{"formula": "PtS-type platinum(II) oxide", "xc": "r2SCAN", "volume-normalized absorption cross section of a small nanosphere in water (400–700 nm) [μm²/μm³]": 6.0, "volume-normalized absorption cross section of a small nanosphere in water (700–1350 nm) [μm²/μm³]": 2.9}